Calculated properties

Calculations on the etch step *HfBr + HBr(g) → *HfBr-Br + H (on 1 O) (HBr splitting its H-Br bond; once the site has reacted with 1 HBr) on a-HfO2 surface, no adsorbates (1.19 nm² surface cell) with r2SCAN+rVV10 (remark: not checked against measurements; a barrierless path may exist; a lower path may exist; one patch of a glass that a learned potential made; the product is barely a minimum) yield a reverse barrier of 0.00 eV. Calculations on the etch step (*O)2SiF(OH) + HF(g) + NH3(g) → (*O)2SiF2 + H2O(g) + NH3(g) (HF replacing OH, with NH3 as the proton's relay) on α-quartz SiO2(0001) with a geminal silanol density of 9.7 nm⁻² (1.44 nm² surface cell) with RPBE//r2SCAN+rVV10 (remark: r2SCAN+rVV10 missed its lab check on barriers; a higher saddle may lie on the way; the saddle covers only a later part of the step; the saddle covers only part of the step; the saddle may be that of another motion) yield an Ea,rev (from adsorbed products) of 0.48 eV.